Formula; Symmetry; Case; Theory; Remark; Result
Rb2CuF5; P4/mmm; neutral Cu interstitial, 32-atom cell, from the pure elements; vdW-DF-cx; doubtful: it includes the strain energy of another functional's geometry; formation energy -2.34 eV
orthorhombic NiVGe; #62; (001) slab, 10.5 Å thin film; DFT (PBEsol); -; density of states within about 0.2 eV of the Fermi level 0.882 states/eV per atom
monoclinic Cu3KSe2; #12; neutral V_Se (6-fold site), 36-site supercell, all Δμ = 0 relative to the elemental phases; r2SCAN meta-GGA; -; formation energy 2.35 eV
orthorhombic Al3Cu2NiHfSc2; #38; (010) slab, 12.0 Å thin film; DFT (PBEsol); -; work function 3.60 eV
rhombohedral GaIn6As2Sb5; #160; Al_In (site 4 of 6), 4.17% Al-doped; HSE06 hybrid DFT; -; calculated gap between filled and empty levels 0.000 eV
orthorhombic Cu3Pd5; #65; neutral V_Pd (site 3 of 3), in the palladium-rich limit, using a cell of 32 atoms; DFT-LDA; doubtful: it includes the strain energy of another functional's geometry; formation energy 2.01 eV
orthorhombic MoW; #38; (010) slab, 8.9 Å thin film; LDA (VWN); doubtful; density of states within about 0.2 eV of the Fermi level 0.870 states/eV per atom
tetragonal Ga5FeRu4; #123; (101) slab, 11.7 Å thin film; HSE06 hybrid DFT; doubtful; work function 3.86 eV
orthorhombic Co2La2Mg; #71; -; MACE-MPA-0 (machine-learned potential); doubtful: it relaxed to a cell whose proportions differ from the given one's by over 8%; volume 22.5 Å³ per atom
monoclinic Y3Te2S2; #12; (001) slab, 21.5 Å thin film; DFT (PBEsol); -; density of states within about 0.2 eV of the Fermi level 0.267 states/eV per atom
tetragonal SnSr2O4; #138; Pb_Sr, 1 out of 8; HSE06 hybrid DFT; -; substitution energy 4.15 eV
Ag3PS4; Pmn21; V substituting for P, 1 in 4; OFR2; doubtful: it includes the strain energy of another functional's geometry; substitution energy -1.79 eV
Hf4ZrS5Se5; Cm; -; vdW-DF-C09; -; hole mass (harmonic mean over directions) 0.289 m_e
monoclinic Cd5SSeTe3; #8; (010) slab, 8.9 Å thin film; DFT (PBEsol); -; surface energy 0.28 J/m²
Sr2UCu2S5; C2/m; (010) surface, 5.9 Å film; DFT (PBEsol); -; largest spin moment on one atom 2.131 μB
cubic NH4At; #215; (110) slab, 15.4 Å thin film; DFT-LDA; -; ionization potential 5.00 eV
orthorhombic Al3Zn2Y3; #63; -; r2SCAN meta-GGA; -; "lattice constant a 4.423 Å; lattice constant b 10.59 Å; lattice constant c 14.72 Å; density 4.611 g/cm³; mean distance to the nearest neighbour 2.776 Å; shortest distance between two atoms 2.574 Å"
triclinic Bi2AuF12; #2; -; r²SCAN+D3(BJ); -; formation energy -1.77 eV per atom
tetragonal RhLa2CaBa; #123; neutral V_Ba, periodic cell with 30 atoms; HSE06 hybrid DFT; -; density of states within about 0.4 eV of the Fermi level 0.815 states/eV per atom
orthorhombic Zn5Ti2Si; #55; (100) slab, 10.9 Å thin film; MACE-MPA-0 (machine-learned potential); -; surface energy 1.71 J/m²
VS; Pnma; (110) surface, 6.9 Å film; DFT (PBEsol); -; density of states within about 0.2 eV of the Fermi level 1.036 states/eV per atom
Rb3K2CuP2; R-3m; -; HSE06 hybrid DFT; -; formation energy -0.28 eV per atom
Pt; -; film, in (10-10) orientation,, film thickness ~10 Å; DFT (PBEsol); -; "lattice constant a 2.747 Å; lattice constant b 4.614 Å; mean distance to the nearest neighbour 2.685 Å; height between the outermost atoms 7.054 Å"
PdNiCu; I4mm; (110) surface, 3.7 Å film; EAM (force field); -; surface energy 1.67 J/m²
monoclinic WSb2S; #12; (010) slab, 6.4 Å thin film; HSE06 hybrid DFT; -; calculated band gap 0.00 eV
hexagonal Pd6SrSb4; #187; Eu_Sr, 1 out of 6; DFT (PBEsol); -; substitution energy -0.29 eV
orthorhombic Cu2NiSc3; #65; (010) slab, 6.7 Å thin film; r²SCAN+rVV10; -; work function 3.59 eV
rhombohedral Cu3NiCo3; #160; Mn_Co (site 3 of 3), 8.33% Mn-doped; DFT (PBEsol); -; "density of states within about 0.4 eV of the Fermi level 0.938 states/eV per atom; spin polarisation near the Fermi level -53.26 %; net spin moment of the cell 21.54 μB; largest spin moment on one atom 2.836 μB"
tetragonal NbTiCN; #109; -; DFT-LDA; -; density of states within about 0.4 eV of the Fermi level 0.353 states/eV per atom
Mg2Si; P4/nmm; neutral Si vacancy, 24-atom cell, Mg-rich; r2SCAN meta-GGA; -; formation energy 0.90 eV
rhombohedral AuCsF6; #166; (11-20) slab, 16.1 Å thin film; TM; -; ionization potential 8.73 eV
Cu9Sn2Sb; C2/m; Ag substituting for Cu (site 1 of 4), 1 in 36; HSE06 hybrid DFT; -; density of states within about 0.4 eV of the Fermi level 0.201 states/eV per atom